r²SCAN+SOC run on LaFe2Si in P63/mmc finished: density of electronic states g(E) within roughly 0.2 eV on either side of the Fermi level = 0.892 states/eV per atom, largest local spin magnetic moment μ_spin = 1.991 Bohr magnetons, largest single-atom μ_orb (magnitude) = 0.033 Bohr magnetons
TM run on Sn2NbTe4 in C2/m finished: density of electronic states g(E) within roughly 0.2 eV on either side of the Fermi level = 0.549 states/eV per atom
r²SCAN run on Ti6Ga2C in P4/mmm finished: density of electronic states g(E) within roughly 0.2 eV on either side of the Fermi level = 0.947 states/eV per atom, Voigt–Reuss–Hill shear modulus = 82.06 GPa, polycrystalline Young's modulus (Hill) = 206.0 GPa, second-order elastic constant C11 = 260.6 GPa, second-order elastic constant C12 = 83.70 GPa, second-order elastic constant C13 = 93.95 GPa
GGA-PBEsol run on Y2MnS4 in Cmc21, spins ferromagnetic finished: lattice parameter along the a axis = 3.741 angstrom, lattice parameter b = 12.13 angstrom, cell length c = 12.66 angstrom, density = 4.174 g/cc, mean distance to the closest neighbouring atom = 2.570 angstrom; vs experiment: Y2MnS4 (Y2MnS4 type, Cmc21): density 3.94 g/cm³
rVV10 run on C10H10Cl4N2Pt in C2/m, external pressure of 3 GPa finished: average electron effective mass = 2.20 m_e
MACE-MPA-0 (machine-learned potential) run on FeMnCo2Pt8 in P-31m finished: second-order elastic constant C44 = 59.73 GPa, VRH Poisson's ratio = 0.359, polycrystalline longitudinal sound velocity = 4.420 km/s, polycrystalline transverse sound velocity = 2.074 km/s, elastic-constant Debye temperature TD = 284.1 K
GGA-PBEsol run on Sn5STe4 in R-3m finished: average volume per atom = 29 A^3/atom
r²SCAN run on Ag2SnS2Te in Cmc21 finished: average volume per atom = 27 A^3/atom
GGA-PBEsol run on IrCo2GeSi2 in Amm2 finished: E_f = -0.3 eV atom⁻¹
MACE-MPA-0 (machine-learned potential) run on CaNi2AlGa in I-4m2 finished: E_f = -0.4 eV atom⁻¹
PET-MAD-S 1.6 (machine-learned potential) run on TiWAlC in P-6m2, -0.5% [1-100] uniaxial strain finished: average volume per atom = 13 A^3/atom
sX-LDA run on AlAsO4 in Cmcm, on the lattice of AlNbO4 finished: computed direct band gap = 3.846 eV
r²SCAN run on InGa3Al3Sb7 in R3m finished: second-order elastic constant C13 = 26.14 GPa, second-order elastic constant C33 = 107.5 GPa, second-order elastic constant C44 = 27.83 GPa, VRH Poisson's ratio = 0.251, empirically predicted hardness HV = 4.749 GPa, polycrystalline longitudinal sound velocity = 4.359 km/s
HISS run on Ca2MnO3Br in P4/nmm (remark: not the ground state) finished: magnetization M = 0.6 μB/atom
GGA-PBEsol run on CaSF6 in C2/m finished: average volume per atom = 16 A^3/atom
DFT-LDA run on Ti2CSi in P63/mmc finished: computed VBM–CBM gap = 0.0 eV